formula & space group & theory & remark & net magnetic moment [μB/atom] \\
\hline
Li2Sr2As2Te & R-3m, no. 166 & PBE & - & 0.00 \\
MgBeSi & P6_3/mmc, no. 194 & PBEsol & - & 0.00 \\
Y2OS2 & P2_1/c, no. 14 & r²SCAN & - & 0.00 \\
RbF3 & R-3m & r²SCAN & - & 0.00 \\
Li3GeO & P4/mmm, no. 123 & r²SCAN & - & 0.00 \\
UZr3C4 & Pm-3m, no. 221 & r²SCAN & the magnetic order is undecided & 0.00 \\
ScMgRh4Pb2 & R-3m, no. 166 & r²SCAN & - & 0.11 \\
NaLiAgBi & Pbam & r2SCAN+rVV10 & - & 0.00 \\